DFT results

Ge, substitutional sulfur, neutral charge state by r²SCAN + T-matrix and Boltzmann transport (remark: this method missed its lab check; rough, as its electronic state depends on the k-points; sensitive to a small gap between the defect's levels) → phononic thermal conductivity at 300 K with 1 × 10¹⁷ defects per cubic centimeter 60.3 W m⁻¹ K⁻¹, κ_lat(300 K) at a defect concentration of 1×10¹⁸ cm⁻³ 59.4 W m⁻¹ K⁻¹, lattice thermal conductivity (LTC) with 1 × 10^19 defects/cm^3 at T = 300 K 53.0 W m⁻¹ K⁻¹, lattice contribution to the thermal conductivity at 300 K with 1 × 10²⁰ defects per cm³ 32.5 W m⁻¹ K⁻¹, 300 K lattice thermal conductivity at a defect density of 1E21 cm-3 11.5 W m⁻¹ K⁻¹
argutite (GeO2), vacancy–silicon complex (Va_Ge–Si_Ge), -4 charge state, slightly distorted from Cs to C1 symmetry by RPBE at r²SCAN's lattice → minimum Si-O bond distance at the defect site 1.663 Å
grain boundary diffusion of Te along the Σ5 (210)[001] symmetric tilt grain boundary in fcc Ag by RPBE (remark: the same calculation in r2SCAN missed its lab check; may depend on the cell's width) → diffusion activation energy along [001], including any defect formation 0.50 eV, activation energy in the easiest direction minus the bulk value -0.48 eV, difference between grain-boundary and bulk activation energies plus segregation energy (lowest-barrier direction) -0.95 eV
gaseous ZnMe(CF3), name: methyl(trifluoromethyl)zinc by binary-encounter-Bethe (BEB) theory on Hartree-Fock orbitals with an ωB97M-V threshold (remark: not checked against measurements) → k_ion (Maxwellian electrons, kBT = 2 eV) 1e-16 m³/s, k_ion (Maxwellian electrons, kBT = 3 eV) 9.5e-16 m³/s, k_ion (Maxwellian electrons, kBT = 5 eV) 7.5e-15 m³/s, k_ion (Maxwellian electrons, kBT = 10 eV) 4.8e-14 m³/s
the reaction Al(CH3CH(CH2)CH3)* + H* → Al* + CH3CH(CH3)CH3* on Al-terminated γ-TiAl(110) by optB88-vdW//rev-vdW-DF2 (remark: the same calculation in rev-vdW-DF2 missed its lab check) → barrier height from the separately adsorbed reactants 2.24 eV
Ba-substituted Ruddlesden-Popper Sr2TiO4 (4 Ba on Sr sites per 4 f.u.), lowest arrangement found, stress-free, space group P4/nmm, the ideal Ruddlesden-Popper cell's axes a ≤ b by DFT-LDA (remark: not checked against measurements) → a 3.892 Å, lattice parameter b 3.892 Å, c-axis lattice constant 12.738 Å, volume per formula unit 96.47 Å3, average inter-octahedral bond angle at the shared anions 179.9 deg
methylated amorphous SiO2 (a model of SiOCH), with 2.8 Si-CH3 and 1.4 OH per nm², reaction O-H* + Ru(EtCp)2 → O-Ru(EtCp)* + EtCpH (Ru(EtCp)2 = bis(ethylcyclopentadienyl)ruthenium) at a full inhibitor layer of 1,3-dimethylimidazol-2-ylidene (bound by IMe + H* → C5H9N2*; 0.7 per nm²), 1.45 nm² cell, gas at 10 Pa by transition-state theory on ωB97M-V//r²SCAN+rVV10 (remark: not checked against measurements; one patch of a glass that a learned potential made; the slab may have a lower form; with estimated vibrations) → log₁₀ of the net reaction rate per surface site (s⁻¹) at 150 °C, side reactions ignored -21.6, log₁₀ of the net reaction rate per surface site (s⁻¹) at 250 °C, side reactions ignored -16.9, log₁₀ of the net reaction rate per surface site (s⁻¹) at 350 °C, side reactions ignored -14.2
reaction tmeda* → CH3N(CH2)CH2CH2N(CH3)CH3* + H* on Al/Co-terminated CoAl(110), tmeda: tetramethylethylenediamine by r²SCAN+rVV10//rev-vdW-DF2 (remark: the same calculation in rev-vdW-DF2 missed its lab check; the slab's lower magnetic state isn't used) → activation energy (Ea) relative to the adsorbed reactant state 0.55 eV, energy of the activated complex relative to the reactant in the gas phase -0.85 eV
a-In–Ga–Zn–O with cation ratio In:Ga:Zn = 4:2:3, O atom (bonded to 2 In and 2 Zn; 2.87 Å from the defect) at an O vacancy holding one H (charge -1; as H on metal; the missing O was bonded to 3 In and 1 Zn; nearest metals In at 1.9 Å, In at 2.2 Å, In at 2.2 Å, In at 2.4 Å and Zn at 2.9 Å) by LAK on r²SCAN geometries (remark: such values missed their lab check; a learned potential made the glass; it may ionize in a larger cell; metals trap two of the electrons, and in HSE06 such forms are almost never as stable as charge +1; the sign means little, as η is near 1) → electric quadrupole coupling constant C_Q of the O-17 nucleus -2.34 MHz
Y substitutional at the Mo site of freestanding single-layer 2H-MoSe2 by HSE (remark: a further charge may be stable) → maximum stable charge state 0.00 e, most negative stable charge state -2 e
zinc indium gallium oxide ZnInGaO4 (R3m), gallium-site chromium, ordered structure, charge state +1, 2 unpaired electrons, phonon-carrier scattering neglected, defect concentration 1×10²⁰ cm⁻³, directionally averaged by PBEsol (partly with r²SCAN force constants) + T-matrix and Boltzmann transport (remark: the same calculation in r2SCAN missed its lab check on dopants that give free carriers; leaves out scattering by the defect's spin or reorientation; the real, disordered material conducts heat much less well) → LTC at 300 K with the defect modelled solely by its mass difference ΔM 23.1 W m⁻¹ K⁻¹
gaseous MoCp2Cl2 by PBE0-D3(BJ) → molecular dipole moment 6.78 D, energy of the highest occupied molecular orbital (HOMO) -5.55 eV, calculated HOMO–LUMO separation 4.04 eV, zero-point vibrational energy 457.2 kJ/mol, Sm° (T = 298 K) 448 J/(mol K)
clean (111) facet of Cu, reaction HfI4 → HfI3* + I* at a full inhibitor layer of acetic acid (bound by AcOH → C2H3O2* + ½ H2; 6.7 per nm²), less one molecule per cell,, 1.48 nm² slab cell, gas phase at 10 Pa by transition-state theory on rev-vdW-DF2//r²SCAN+rVV10 (remark: not checked against measurements; from a constrained structure, not a true saddle; the inhibitors move aside, over an unknown barrier; the top may be a constrained point on the way into the layer; with estimated vibrations) → log₁₀ of the net reaction rate per surface site (s⁻¹) at 150 °C, side reactions ignored -4.2, log₁₀ of the net reaction rate per surface site (s⁻¹) at 250 °C, side reactions ignored -3.4, log₁₀ of the net reaction rate per surface site (s⁻¹) at 350 °C, side reactions ignored -2.8
α-Al2O3 (R-3c), interstitial H next to interstitial H, in its lowest form at each charge by r²SCAN (remark: not checked against measurements) → lowest principal value of the force dipole tensor at defect charge q = 0 (positive when it dilates the crystal) 5.5 eV, intermediate eigenvalue of the elastic dipole tensor in charge state 0 (positive for lattice expansion) 8.4 eV, maximum eigenvalue of the elastic dipole tensor Pij for q = 0 (positive = expansive) 9.2 eV
bare Mo(110), ordered monolayer of the phosphonic acid C10H6F17O3P (R-PO(OH)2 → RPO3H* + ½ H2, R = 1H,1H,2H,2H-perfluorodecyl), 3.58 molecules per nm², 1 per cell by r²SCAN+rVV10 on rev-vdW-DF2 geometries (remark: this kind of calculation missed its lab check; such changes were mostly too negative) → ΔΦ -0.40 eV
planar-constrained hexagonal h-AlN with 16.7% of the cations replaced by Zn and 8.33% by V, zero stress, one Al36Zn8V4N48 special quasirandom structure (SQS) by DFT-LDA (remark: not checked against measurements; a structure has almost no gap, so the k-mesh may be too coarse) → ΔE relative to wurtzite 185.0 meV per formula unit
wurtzite ZnO (P63mc), N on O's site, charge +2, spin 1/2, about Cs symmetry, nucleus: Zn with 4 O at 1.97 to 1.99 Å, 5.01 Å from the atom with the most spin, mean of 2 alike by HSE (remark: this charge is never the stable one) → zinc-67 nuclear quadrupole coupling constant (NQCC) 3.14 MHz, ηQ 0.65, net spin within the atom's Voronoi cell 0.001 electrons
Si(111), with one CH3 on each top Si atom, O atom (bonded to 2 Si of the surface) of reacted H2O2 (split into H2O (with no bond to the surface) and O (on Si)), coverage 0.87 per nm² by r²SCAN+rVV10 (remark: other products may be lower) → min. O-Si bond length (to surface) 1.63 Å, maximum O–Si bond distance to the substrate 1.65 Å, vertical offset Δz from the highest non-H atom of the pre-adsorption surface -1.6 Å
aminated monoclinic HfO2(001), with 3.8 bridging NH2 and 3.8 bridging OH per nm², after replacing 3.8 NH2 per nm² by Br, 1.05 nm² cell by HSE06//r²SCAN+rVV10 (remark: the starting surface has a lower form) → highest occupied energy level of the slab with respect to vacuum -7.92 eV, conduction band minimum of the slab relative to vacuum -3.05 eV
one Al atom on suspended single-layer 1H-WSe2 with a vacancy cluster of one W plus its six nearest-neighbour Se atoms by r²SCAN+rVV10 (remark: not checked against measurements; the empty opening is metastable; the atom falls into the opening, which then holds it; leaving the opening costs more) → trans-sheet penetration energy barrier measured from the as-landed position 0.00 eV
Hf0.5Zr0.5O2 (polar orthorhombic Pca2₁) doped with Y on 6.25% of the cation sublattice and charge-balanced by vacancies on 1.56% of O sites, Hf15Zr15Y2O63 SQS (one configuration), (111) film strained biaxially by -3%, collective polarization reversal with role reversal of polar and spacer layers by r²SCAN (remark: not checked against measurements) → activation barrier for ferroelectric switching 34.2 meV per formula unit, E_reversed − E_initial (dopants fixed in place) 21.0 meV per formula unit, half the switched polarization along c 51.4 μC/cm2
NbN (Fm-3m), in shear on (110) along [1-10], other stresses relaxed by r²SCAN (remark: in r2SCAN the structure is unstable, or nearly so, even before it's strained) → normal strain εn across the shear plane at γ = 21% 10.1 %
clean (0001) facet of Ru, bis(ethylcyclopentadienyl)ruthenium adsorbed on a full inhibitor layer of thiophene (bound by thiophene → C4H4S*; 2.5 per nm²), simulation cell cross-section 1.57 nm² by optB88-vdW//r²SCAN+rVV10 (remark: not checked against measurements) → molecular adsorption energy (negative if bound) -1.14 eV
aluminum nitride AlN, aluminum-site magnesium, charge 0, spin 1/2, about C3v symmetry, nucleus: Al with 4 N at 1.89 to 1.90 Å, 2.87 Å from the atom with the most spin by HSE → ²⁷Al quadrupolar coupling constant 1.21 MHz, ηQ 0.00, net spin within the atom's Voronoi cell -0.004 electrons, local s-channel spin population (PAW-sphere projection) 0.001 electrons, p-projected spin magnetization within the atom's PAW sphere -0.002 electrons, d contribution to the site's PAW-sphere spin magnetisation -0.001 electrons